- VSSe (Cm, monoclinic), spins antiparallel between neighbouring (010) planes: r2SCAN+D3(BJ) DOS near EF (about ±0.4 eV) 0.512 states/eV per atom, highest spin moment of any atom 0.522 μ_B, energy difference E − EFM (reference initialized as FM) 101.7 meV per V atom
- C12H16Cl2AuN4O2 (P-1, triclinic), under 4 GPa pressure: rVV10 (remark: doubtful: the average over energy may be far from the value at the Fermi level itself, and can even change the other way) DOS near EF (about ±0.4 eV) 0.072 states/eV per atom
- ordered Mg0.5Zn0.5CuO2 (Pmm2, orthorhombic), Pmm2 atomic arrangement with 33% mixed pairs: r2SCAN-L DOS near EF (about ±0.4 eV) 0.584 states/eV per atom
- CoIn2 (Fddd, orthorhombic), under uniaxial strain of +1.5% in the [001] direction: r2SCAN+SOC (remark: doubtful: the average over energy may be far from the value at the Fermi level itself, and can even change the other way) DOS near EF (about ±0.4 eV) 0.868 states/eV per atom
- MnPd2 (Fmmm, orthorhombic): WC DOS near EF (about ±0.4 eV) 0.599 states/eV per atom, highest spin moment of any atom 3.614 μ_B; vs experimental value: MnPd2 (orthorhombic, Pnma): ordered moment 4 μB (powder, for Mn, sample with 32 at% Mn, neutron diffraction)
- ordered Hf1.5Ti0.5BiAs (P-6m2, hexagonal): vdW-DF-cx DOS near EF (about ±0.4 eV) 0.380 states/eV per atom
- Mo4ReS6Te4 (R3m, rhombohedral), under 2 GPa pressure: DFT (LDA) DOS near EF (about ±0.4 eV) 0.279 states/eV per atom
- ordered Hf0.5Ti0.5MnCu4Ga2 (I4/mmm, tetragonal): DFT (r2SCAN) DOS near EF (about ±0.4 eV) 0.313 states/eV per atom, DOS spin polarization near EF 11.20 %, highest spin moment of any atom 3.942 μ_B
- spinel CuCr2Se4, -2.25% [111] uniaxial strain, lateral dimensions fixed: DFT-PBEsol DOS near EF (about ±0.4 eV) 0.340 states/eV per atom, DOS spin polarization near EF 66.81 %, highest spin moment of any atom 2.734 μ_B, energy difference ΔE with respect to the unstrained lattice 4.216 meV atom⁻¹, uniaxial stress (tension positive) -3.073 GPa; vs experimental value: unstrained CuCr2Se4 (spinel, Fd-3m): ordered moment 2.8079 μB (for Cr, 4.2 K, B site)
- Ti9Mn3CN2 (P-3m1, trigonal): hybrid DFT (HSE06) DOS near EF (about ±0.4 eV) 0.457 states/eV per atom, DOS spin polarization near EF -43.60 %, highest spin moment of any atom 4.323 μ_B
- Ca3Zn2Ga (P-3m1), +0.5% biaxial strain in the (10-10) plane: DFT-PBEsol DOS near EF (about ±0.4 eV) 0.570 states/eV per atom, energy difference ΔE with respect to the unstrained lattice 0.159 meV atom⁻¹, ⟨σ∥⟩ (tension positive) 0.399 GPa
- TiWRu3Co2Ni (I2_12_12_1, orthorhombic), under 2 GPa pressure: vdW-DF-cx DOS near EF (about ±0.4 eV) 1.001 states/eV per atom